formula; space group; system; method; remark; result
W2SeS3; Pbcm; -; r2SCAN+rVV10; -; V/N 18.8 A^3/atom
Sc2Hf2N3 (scandium hafnium nitride); R-3m, rhombohedral; -; r²SCAN; -; "G-modulus 142 GPa; Young's modulus (Y) 344 GPa"
In2TiNb12O33 (indium titanium niobium oxide); Cmmm, orthorhombic; -; r²SCAN; -; "volumetric mass density 4.44 g/cm³; atomisation energy per atom 6.53 eV/atom"
BeGa2SiN4; Pc, monoclinic; -; HSE; -; calculated energy gap 5.08 eV
Li3YPt2In2 intermetallic; R3m, rhombohedral; -; r²SCAN; -; "average surface energy γ_avg of the Wulff particle 0.91 J/m2; proportion of the equilibrium particle surface occupied by the dominant facet type 24 %; flatness of the minimum-surface-energy crystal shape 1.09; Wulff shape elongation 1; sphericity (Wulff construction) 0.96; formation energy of a 5 nm nanoparticle -0.601 eV/atom"
Ba8LaZn3Ta6O27; P-31m, trigonal; (0001) slab; r²SCAN; -; γ_surf 0.69 J/m2
Sc3Hf2Si3; P63/mcm; (10-12) surface; r²SCAN; -; γ_surf 1.65 J/m2
CaPaSb2 (calcium protactinium antimonide); P4/mmm, tetragonal; -; r²SCAN; -; bulk modulus K 59 GPa
HgHfO3 (mercury hafnium oxide); Pnma, orthorhombic; -; GGA-PBEsol; -; "G-modulus 62 GPa; Young's modulus (Y) 166 GPa"
Th2O2S; P-3m1, trigonal; -; r²SCAN; -; formation enthalpy -3.29 eV/atom
GaAl2Sb3 (gallium aluminum antimonide); Pmn2_1, orthorhombic; -; DD-r2SCANH with spin-orbit coupling; -; calculated energy gap 1.45 eV
BaPbS2 (barium lead sulfide); Amm2, orthorhombic; -; derived from a search for surface states (r2SCAN+rVV10); -; fraction of the bulk semilocal band gap retained at the surface 98 %
Ti2WO6; P-31m; (11-1) surface; r2SCAN+U; -; "energy change upon H2O adsorption on a metal or metalloid ion -1.67 eV; energy change upon NH3 adsorption on a metal or metalloid ion -1.88 eV; ΔΔE_ads(H2O − NH3) at a metal/metalloid ion site 0.21 eV"
Ir2TiGe (iridium titanium germanide); Fm-3m, cubic; -; r²SCAN; -; "volumetric mass density 14.24 g/cm³; formation energy with respect to competing phases 284 meV per atom; atomisation energy per atom 6.14 eV/atom; Fermi-level density of states 0.43 per eV per atom"
Nb2Sn2C (niobium tin carbide); P6_3/mmc, hexagonal; -; r²SCAN; -; V/N 18.0 A^3/atom
V3Ni10Zn; C2/m; (11-2) surface, no spin; r²SCAN; -; γ_surf 2.31 J/m2
(COS)(CO2)7; P1; -; r2SCAN+rVV10; -; V/N 14.7 A^3/atom
Nb24C19O; P2; no spin; r²SCAN; -; V/N 12.2 A^3/atom
PdPtF8 (palladium platinum fluoride); C2, monoclinic; -; r2SCAN+rVV10; -; V/N 12.2 A^3/atom
Pd3Ga2Sn4 intermetallic; P-3m1, trigonal; (0001) slab; r²SCAN; -; γ_surf 0.46 J/m2
CuPd2WTe4 (copper palladium tungsten telluride); P-42m, tetragonal; -; r2SCAN+rVV10; -; formation enthalpy -0.15 eV/atom
Sc6Hf15C19 (scandium hafnium carbide); P-3, trigonal; -; r²SCAN; the magnetic order is undecided; "highest magnetic moment on any atom 0.03 μ_B; μ_0M_s 0.04 T; absolute DOS spin polarization at EF 8 %"
KGa2Mo6N9 (potassium gallium molybdenum nitride); P-6, hexagonal; -; r²SCAN; -; formation enthalpy -0.51 eV/atom
SnICl; Pmmn, orthorhombic; -; rev-vdW-DF2; -; V/N 36.5 A^3/atom
In4Ga3O9(AsO4); R-3, rhombohedral; (0001) slab; band alignment in G0W0 (on r2SCAN's bands); -; "ionization energy (G0W0) 11.81 eV; G0W0 electron affinity of the most stable surface 7.90 eV"
Mo2N3 (molybdenum nitride); P-3m1, trigonal; -; r2SCAN+rVV10; -; "volumetric mass density 8.08 g/cm³; formation energy with respect to competing phases 149 meV per atom; atomisation energy per atom 5.70 eV/atom; Fermi-level density of states 0.29 per eV per atom"
LiRuZnSb (lithium ruthenium zinc antimonide); F-43m, cubic; (331) slab; r2SCAN+rVV10; -; γ_surf 1.03 J/m2
Eu2HfN3 (europium hafnium nitride); P-3m1, trigonal; (10-12) slab; r²SCAN; on (10−12), N next to Eu, H to N; r²SCAN co-adsorption energy of adjacent NH3 fragments -1.38 eV
BaSrLaInO5; Pnma; (001) surface; r²SCAN; -; γ_surf 0.84 J/m2
KInGe4Se6S4; C2, monoclinic; -; r2SCAN+rVV10; -; magnetic moment 0.00 μ_B/atom
Na2NbI6 (sodium niobium iodide); R-3, rhombohedral; -; r2SCAN+rVV10; -; "volumetric mass density 4.55 g/cm³; formation energy with respect to competing phases 35 meV per atom; atomisation energy per atom 2.91 eV/atom"
MgZnTe2; I-42d; -; r²SCAN; -; magnetic moment 0.00 μ_B/atom